DFT results

We ran r2SCAN+rVV10 with HSE06 band edges on Pnma LaYO3(100) on I-42d CuAlTe2(110) and found that its valence-band edge of the film above that of the substrate is -2.63 eV and its conduction-band edge of the film above that of the substrate is 1.61 eV.
When F-43m InSb(100) on P213 OsSi(100), fit 2 is calculated with r2SCAN+rVV10 with HSE06 band edges, the valence-band edge of the film above that of the substrate is -0.310 eV and the conduction-band edge of the film above that of the substrate is -1.02 eV.
We ran r2SCAN+rVV10 with HSE06 band edges on SrO$_2$(001) covered by Cs$_2$O(0001) and found that its valence-band edge of the film above that of the substrate is 3.42 eV and its conduction-band edge of the film above that of the substrate is 0.979 eV.
We ran r2SCAN+rVV10 with HSE06 band edges on MgV$_2$O$_6$(001) covered by trigonal SiO$_2$(01$\bar{1}$1) and found that its valence-band edge of the film above that of the substrate is -0.341 eV and its conduction-band edge of the film above that of the substrate is 3.54 eV.
We ran r2SCAN+rVV10 with HSE06 band edges on SiO$_2$(100) (P4$_1$2$_1$2) covered by AlF$_3$(10$\bar{1}$4), lattice match 2 and found that its valence-band edge of the film above that of the substrate is -2.99 eV and its conduction-band edge of the film above that of the substrate is 0.203 eV.
When Zn$_3$Mo$_2$O$_9$(101) covered by RbBr(100) is calculated with r2SCAN+rVV10 with HSE06 band edges, the valence-band edge of the film above that of the substrate is 0.417 eV and the conduction-band edge of the film above that of the substrate is 1.37 eV.
When GaP(100) covered by orthorhombic CaSnO$_3$(010), lattice match 2 is calculated with r2SCAN+rVV10 with HSE06 band edges, the valence-band edge of the film above that of the substrate is -2.33 eV and the conduction-band edge of the film above that of the substrate is -0.335 eV.
When rhombohedral Al$_2$O$_3$(0001) covered by Sc$_2$O$_2$S(0001) is calculated with r2SCAN+rVV10 with HSE06 band edges, the valence-band edge of the film above that of the substrate is 0.875 eV and the conduction-band edge of the film above that of the substrate is -4.08 eV.
When GaF$_3$(10$\bar{1}$1) covered by InF$_3$(0001) is calculated with r2SCAN+rVV10 with HSE06 band edges, the valence-band edge of the film above that of the substrate is 0.490 eV and the conduction-band edge of the film above that of the substrate is -0.834 eV.
When Fm-3m CaF2(110) on Pnma YFeO3(001), fit 2 is calculated with r2SCAN+rVV10 with HSE06 band edges, the valence-band edge of the film above that of the substrate is -3.84 eV and the conduction-band edge of the film above that of the substrate is 2.02 eV.
When Fm-3m BaF2(111) on Fd-3m C(111) is calculated with r2SCAN+rVV10 with HSE06 band edges, the valence-band edge of the film above that of the substrate is -4.55 eV.
We ran r2SCAN+rVV10 with HSE06 band edges on Fm-3m Li3Sb(100) on Fm-3m MgO(100) and found that its valence-band edge of the film above that of the substrate is 4.34 eV and its conduction-band edge of the film above that of the substrate is -1.32 eV.
We ran r2SCAN+rVV10 with HSE06 band edges on I-42d ZnSiAs2(110) on P-4m2 AlGaAs2(100) [zincblende (110)] and found that its valence-band edge of the film above that of the substrate is 0.137 eV and its conduction-band edge of the film above that of the substrate is 0.0811 eV.
We ran r2SCAN+rVV10 with HSE06 band edges on I4/mmm Sr2TiO4(001) on P4/nmm CaHI(001) and found that its valence-band edge of the film above that of the substrate is 1.74 eV and its conduction-band edge of the film above that of the substrate is 1.36 eV.
When Sr$_4$P$_2$O(101) covered by BeO(11$\bar{2}$0) is calculated with r2SCAN+rVV10 with HSE06 band edges, the valence-band edge of the film above that of the substrate is -4.27 eV and the conduction-band edge of the film above that of the substrate is 3.42 eV.
When ScTaO$_4$(11$\bar{1}$) covered by hexagonal CdSe(10$\bar{1}$0) is calculated with r2SCAN+rVV10 with HSE06 band edges, the valence-band edge of the film above that of the substrate is 2.66 eV and the conduction-band edge of the film above that of the substrate is -1.67 eV.
We ran r2SCAN+rVV10 with HSE06 band edges on Pna21 ZnCl2(010) on P-3m1 SrMg2As2(10-11) and found that its valence-band edge of the film above that of the substrate is -3.13 eV and its conduction-band edge of the film above that of the substrate is 0.581 eV.
We ran r2SCAN+rVV10 with HSE06 band edges on LaVO$_4$(001) covered by SrCl$_2$(110) and found that its valence-band edge of the film above that of the substrate is 0.453 eV and its conduction-band edge of the film above that of the substrate is 1.98 eV.
We ran r2SCAN+rVV10 with HSE06 band edges on SrTiO$_3$(110) covered by BaF$_2$(111) and found that its valence-band edge of the film above that of the substrate is -2.92 eV and its conduction-band edge of the film above that of the substrate is 2.58 eV.
When GaSb(110) covered by PbTi$_3$O$_7$(100) is calculated with r2SCAN+rVV10 with HSE06 band edges, the valence-band edge of the film above that of the substrate is -2.26 eV and the conduction-band edge of the film above that of the substrate is 0.410 eV.
We ran r2SCAN+rVV10 with HSE06 band edges on Li$_3$Sb(110) covered by Mg$_2$Ge(110), lattice match 2 and found that its valence-band edge of the film above that of the substrate is 0.152 eV and its conduction-band edge of the film above that of the substrate is -0.455 eV.
When BaO(100) covered by ZnSe(110), lattice match 2 is calculated with r2SCAN+rVV10 with HSE06 band edges, the valence-band edge of the film above that of the substrate is 0.670 eV and the conduction-band edge of the film above that of the substrate is -0.215 eV.
When Ba$_3$W$_2$O$_9$(01$\bar{1}$2) covered by TiO$_2$(101) (I4$_1$/amd) is calculated with r2SCAN+rVV10 with HSE06 band edges, the valence-band edge of the film above that of the substrate is -0.213 eV and the conduction-band edge of the film above that of the substrate is -1.54 eV.
When AgAlO$_2$(10$\bar{1}$0) covered by tetragonal GeO$_2$(110) is calculated with r2SCAN+rVV10 with HSE06 band edges, the valence-band edge of the film above that of the substrate is -2.87 eV and the conduction-band edge of the film above that of the substrate is -2.00 eV.
We ran r2SCAN+rVV10 with HSE06 band edges on GaAs(110) covered by orthorhombic CaSnO$_3$(001) and found that its valence-band edge of the film above that of the substrate is -3.69 eV and its conduction-band edge of the film above that of the substrate is -0.786 eV.
We ran r2SCAN+rVV10 with HSE06 band edges on Mg$_3$NF$_3$(100) covered by RbCl(100) and found that its valence-band edge of the film above that of the substrate is -1.88 eV and its conduction-band edge of the film above that of the substrate is -1.07 eV.
We ran r2SCAN+rVV10 with HSE06 band edges on Rb$_2$S$_3$(110) covered by NaF(100) and found that its valence-band edge of the film above that of the substrate is -4.36 eV and its conduction-band edge of the film above that of the substrate is 2.08 eV.
When RbCaF$_3$(110) covered by BeF$_2$(10$\bar{1}$1), lattice match 3 is calculated with r2SCAN+rVV10 with HSE06 band edges, the valence-band edge of the film above that of the substrate is -1.59 eV and the conduction-band edge of the film above that of the substrate is 0.754 eV.
We ran r2SCAN+rVV10 with HSE06 band edges on t-ZrO$_2$(100) covered by RbCaF$_3$(110) and found that its valence-band edge of the film above that of the substrate is -2.65 eV and its conduction-band edge of the film above that of the substrate is 0.379 eV.
We ran r2SCAN+rVV10 with HSE06 band edges on F-43m ZnSe(110) on I-42d ZnGeAs2(110) and found that its valence-band edge of the film above that of the substrate is -1.02 eV and its conduction-band edge of the film above that of the substrate is 0.295 eV.
When ε-GaSe(0001) covered by cubic ZnS(111)B, lattice match 2 is calculated with r2SCAN+rVV10 with HSE06 band edges, the valence-band edge of the film above that of the substrate is 0.00416 eV and the conduction-band edge of the film above that of the substrate is 1.63 eV.
We ran r2SCAN+rVV10 with HSE06 band edges on Ga$_2$AsP(100) [zincblende (110)] covered by CuGaS$_2$(101) and found that its valence-band edge of the film above that of the substrate is -0.371 eV and its conduction-band edge of the film above that of the substrate is 0.0528 eV.